[DFT-HSE06] 3C-SiC in F-43m, N_i, 3C polytype, charge 0, spin 1/2, about C2v symmetry, nucleus: N with 1 C at 1.38 Å and 2 Si at 1.70 Å, part of the defect, 1.38 Å from the atom with the most spin: principal ¹⁴N hyperfine value (smallest in size) = 6.25 MHz, principal ¹⁴N hyperfine value (middle in size) = -6.56 MHz, principal ¹⁴N hyperfine value (largest in size) = -6.91 MHz, core-polarization part of the isotropic ¹⁴N hyperfine coupling = -3.43 MHz
[r²SCAN + Boltzmann transport with a constant relaxation time] SrCu2Ga in R-3m, cell and coordinates from the r²SCAN meta-GGA (remark: this method missed its lab check on Hall coefficients for a constant mean free path; the mean Hall coefficient's sign depends on the scattering that is assumed; so anisotropic that a polycrystal's value can lie far from the mean): ordinary weak-field Hall coefficient at 295 K (negative if electron-like) (field along a) = 0.077 ×10⁻¹⁰ m³/C, ordinary weak-field Hall coefficient at 295 K (negative if electron-like) (field along c) = 1.40 ×10⁻¹⁰ m³/C, ordinary weak-field Hall coefficient at 295 K (negative if electron-like) (averaged over directions) = 0.517 ×10⁻¹⁰ m³/C
[transition-state theory on r²SCAN+rVV10] single Cu adatom on a 1-ML pseudomorphic Ag overlayer on W(110) (remark: not checked against measurements; the clean slab's structure differs between functionals; the added element's arrangement is assumed; the prefactor is assumed, and may be tenfold off): rate per path of exchange with a surface atom (25 °C) = 0.021 s⁻¹, rate per path of exchange with a surface atom (100 °C) = 14 s⁻¹, rate per path of exchange with a surface atom (250 °C) = 22000 s⁻¹, rate per path of exchange with a surface atom (400 °C) = 1.4e+06 s⁻¹
[RPBE + defect scattering theory] Mo in Im-3m, Ta_Mo (remark: spin-orbit coupling would change it): residual resistivity in the dilute limit = 0.307 μΩ cm per at.%
[DD-r²SCAN] monoclinic ZrO2 in P21/c, H_i, spin state with total moment 1 μB for defect charge 0 and 0 μB for defect charge -1, metastable form of the defect at charge -1 (remark: one charge is never the lowest (negative U); a lower electronic state was found; the host also self-traps holes; such values missed their lab check): emission width at 0 K (hole capture at charge -1) = 0.49 eV
[r²SCAN ΔSCF on r²SCAN+rVV10 geometries] clean (0001) surface of ruthenium, Cl atom (bonded to Nb) of intact adsorbed NbCl5, areal coverage of 0.99 per square nanometer (remark: its lab check passed, but had no case like this; a charge-transfer final state, so the main line may lie higher): core-level Cl 2p3/2 binding energy (from the Fermi level, calibrated to one measured line) = 197.42 eV
[r²SCAN ΔSCF on r²SCAN+rVV10 geometries] (0001)-oriented α-Al2O3 with its surface hydroxylated to 15.3 bridging OH per nm², I atom (in H2ISi; bonded to Si; accepting an H bond from O) of the adsorbed product of the step O-H* + SiH2I2 → O-SiH2I* + HI, areal coverage of 0.73 per square nanometer (remark: not checked against measurements; the product may have lower forms): core-level I 3d5/2 binding-energy shift (relative to I bonded to Si in gaseous SiH2I2) = -2.35 eV, initial-state part of the I 3d5/2 shift (relative to I bonded to Si in gaseous SiH2I2) = -1.50 eV, final-state (screening) part of the I 3d5/2 shift (relative to I bonded to Si in gaseous SiH2I2) = -0.85 eV
[LDA on r²SCAN+rVV10 geometries] freestanding (101)-oriented HfO2 thin film 8 cation layers thick, cut from the ferroelectric orthorhombic Pca2_1 phase, bulk polarization along c, pristine surfaces (remark: not checked against measurements; includes the effect of the field from its faces' net charge; it may have no barrier to the lower form; only metastable): excess energy per surface area (mean of both faces, relative to the crystal) = 2.206 J/m², energy relative to the bulk monoclinic (P21/c) phase = 675.0 meV per cation
[RPBE//rev-vdW-DF2] CCO_ads on iridium (111) (remark: the same calculation in rev-vdW-DF2 missed its lab check): formation energy (against CH4(g), H2O(g) and H2(g)) = 3.36 eV
[ωB97M-V//ωB97X-D3(BJ)] gaseous BMe2(CH2tBu), name: dimethyl(neopentyl)borane: C 2p share of the orbital emptied by vertical ionization = 70 %, H 1s share of the orbital emptied by vertical ionization = 14 %, B 2p share of the orbital emptied by vertical ionization = 13 %, root-mean-square radius of the orbital emptied by vertical ionization = 2.2 Å
[ωB97M-V//ωB97X-D3(BJ)] gas-phase dissociation Se(NHMe)2 → Se(NHMe) + NHMe (remark: not checked against measurements): bond dissociation energy at 0 K = 2.08 eV
[PBE0-D3(BJ)//ωB97X-D3(BJ)] gas-phase dissociation SnCl3(OPh) → SnCl3 + OPh (remark: not checked against measurements): bond dissociation energy at 0 K = 2.17 eV
[HSE06-D3(BJ)//r²SCAN+rVV10 with a CCSD(T) cluster correction] (10-10) face of beta-Si3N4 carrying 4.5 NH2 and 4.5 NH groups per square nanometer, etch step (*N)3Si(NH2) + HF(g) → (*N)3SiF + NH3(g) (HF replacing NH2, with a neighbouring group of the surface as the proton's relay), in-plane cell area of 1.32 nm² (remark: not checked against measurements): adsorption energy before reaction (negative if bound) = -0.70 eV, reaction energy (from the separated reactants to the separated products) = -1.05 eV, reaction energy (from the separated reactants to the adsorbed products, before desorption) = -1.42 eV, desorption energy of the gaseous product = 0.37 eV
[r²SCAN ΔSCF on r²SCAN+rVV10 geometries] OH-terminated α-cristobalite SiO2(101) bearing 4.9 single Si–OH groups per square nanometer, Si atom (in C4H12NOSi; bonded to H, O and N, and to O of the surface) of the adsorbed product of the step O-SiH2(NEt2)* + N2O → O-SiH(NEt2)(OH)* + N2 (earlier: SiH2(NEt2)2 binds at O-H and loses NEt2 as HNEt2), areal coverage of 0.61 per square nanometer (remark: not checked against measurements; the product may have lower forms): core-level Si 2p3/2 binding-energy shift (relative to Si bonded to 2 H and 2 N in gaseous SiH2(NEt2)2) = 1.44 eV, initial-state part of the Si 2p3/2 shift (relative to Si bonded to 2 H and 2 N in gaseous SiH2(NEt2)2) = 1.68 eV, final-state (screening) part of the Si 2p3/2 shift (relative to Si bonded to 2 H and 2 N in gaseous SiH2(NEt2)2) = -0.24 eV
[DFT-r2SCAN] amorphous indium gallium oxide with an atomic In:Ga ratio of 1:2, Ga atom (bonded to 5 O at 1.87 to 2.10 Å), quenched structure 1, no defects (remark: such values missed their lab check; a learned potential made the glass): quadrupole coupling C_Q of ⁷¹Ga = -23.1 MHz, field-gradient asymmetry η = 0.15
[DFT-HSE06] amorphous In-Ga-Zn oxide (In:Ga:Zn = 1:2:1), O vacancy (charge +1; the missing O was bonded to 3 In and 1 Ga; nearest metals In at 2.4 Å, In at 2.4 Å, In at 2.6 Å, Ga at 2.9 Å and Zn at 3.1 Å) (remark: not checked against measurements; a learned potential made the glass; it may ionize in a larger cell): energy relative to the mean of the two neighbouring charge states (positive if this form is never stable) = 0.76 eV
[DFT-HSE06] N vacancy near the interface of Si3N4 on the polar faces of GaN, 6.0 Å inside GaN from its N-polar (000-1) interface with Si3N4 (interface 2), bonded to 4 Ga (remark: one site in one model; this method missed its lab check): vertical level above valence band of GaN (charge +1 to 0) = 3.71 eV, relaxation energy after the vertical transition (charge +1 to 0) = 0.68 eV, vertical level above valence band of GaN (charge 0 to +1) = 2.21 eV, relaxation energy after the vertical transition (charge 0 to +1) = 0.82 eV, mass-weighted displacement ΔQ between the charge states (+1/0) = 3.4 amu^½ Å
[DFT-HSE06] O vacancy holding one H in amorphous Ga-Zn oxide (Ga:Zn = 1:5), Fermi level at E_c, μ referenced to ½E[O2] and ½E[H2] (remark: a learned potential made the glass; not checked against measurements): standard deviation over sites of the formation energy (charge +1) = 0.42 eV
[r²SCAN ΔSCF on r²SCAN+rVV10 geometries] bare CoSi2(111), ending in a Si-Co-Si trilayer, surface Co atom (bonded to 7 Si, and to Cl of the adsorbate; 0.5 Å below the adsorbate-free surface's top heavy atom) beside reacted SiH2Cl2 (split into ClH2Si (on Co and Si) and Cl (on Co and Si)), coverage 0.91 per nm² (remark: its lab check passed, but had no case like this; its calibration, in a metal, may not carry over; other products may be lower): core-level Co 2p3/2 binding energy (from the Fermi level, calibrated to one measured line) = 778.25 eV
[DFT-r2SCAN] GaAs in F-43m, ordered alloy with C on 1 of 8 Ga sites, neutral Ga7CAs8 cell of symmetry F-43m, in shear on (111) along [11-2], other stresses relaxed: strain normal to the plane (at 1.4% shear strain) = 0.0 %, strain normal to the plane (at 3.5% shear strain) = 0.0 %, strain normal to the plane (at 7% shear strain) = 0.1 %, strain normal to the plane (at 10.5% shear strain) = 0.2 %, strain normal to the plane (at 14% shear strain) = 0.3 %, strain normal to the plane (at 17.5% shear strain) = 0.3 %
[RPBE//r²SCAN+rVV10] clean (010) facet of β-Ga2O3, ligand transfer O* + MoF6 → O-MoF5* + F*, which hands F to a top Ga atom (originally bonded to 3 O), cell area 1.37 nm² (remark: not checked against measurements; a surface atom is also pulled from its site; the surface is metastable, as it has a lower form): adsorption energy before reaction (negative if bound) = -1.13 eV
[DFT-r2SCAN] substitutional Ti on Al sites at the Σ5 (210)[001] STGB in L1₂ Al3Sc, number of solute atoms per unit GB area = 0.89 nm⁻² (remark: not checked against measurements): segregation energy from the same sort of site in bulk Al3Sc (negative if bound) (most stable site) = -0.51 eV
[r²SCAN+rVV10] H/Ge(001)-(2×1) with ε∥ = +1.5%, reaction H* + H* → H2(g) (recombinative desorption; both atoms leave one Ge atom) with both atoms from the first of two neighbouring top atoms that aren't dimerised (GeH-H and GeH-H), surface supercell of 2.64 nm²: H-H distance at the transition state (a bond that the reaction forms) = 1.22 Å, Ge-H distance at the transition state (a bond that the reaction breaks, shorter of two) = 1.60 Å, Ge-H distance at the transition state (a bond that the reaction breaks, longer of two) = 1.71 Å, lower bound on the transition state's imaginary frequency = 1148 cm-1
[DFT-HSE06] V_O defect in the TiN(001)–a-HfO2–TiN(001) sandwich, interface #2, 2.2 Å from the electrode's outermost atomic layer, first shell of 3 Hf and 1 Ti, 8.6×10¹³/cm² (remark: one site in one model; the defect moves or rebonds away from this site; not checked against measurements): formation energy at the electrode's Fermi level (against O2 molecules) = 5.06 eV, scavenging energy to move this site's O into the electrode (negative if favourable) (between the electrode's inner atoms) = 6.72 eV, scavenging energy to move this site's O into the electrode (negative if favourable) (in a vacancy of N that the electrode already has) = 1.04 eV, energy to move this site's O to the nearer interface (negative if favourable) = 0.59 eV